When Pt4Ta3Nb (space group I4/mmm) is calculated with PET-MAD-S 1.6 (machine-learned potential), the energy of formation is -0.67 eV/atom.
We ran optB88-vdW on Cu2NiAl3 (space group P4/mmm) and found that its energy of formation is -0.34 eV/atom.
We ran RPA@r2SCAN on ZnAgMg (space group #187) and found that its energy of formation is -0.11 eV/atom.
When Pt<sub>2</sub>TiS<sub>3</sub>Se<sub>3</sub> (space group #156) is calculated with rVV10, the energy of formation is -0.67 eV/atom.
We ran hybrid DFT (HSE06) on PtRhRuMo (space group #47) and found that its energy of formation is -0.21 eV/atom.
When Ag<sub>2</sub>Pt<sub>3</sub>Pd<sub>3</sub> (space group #12) is calculated with optB88-vdW (remark: doubtful: it includes the strain energy of another functional's geometry), the energy of formation is -0.03 eV/atom.
We ran DFT (r2SCAN) on CuLaGe (space group #187) and found that its energy of formation is -0.72 eV/atom.
We ran revTPSS on Al<sub>10</sub>MoNb (space group #149) and found that its energy of formation is -0.23 eV/atom.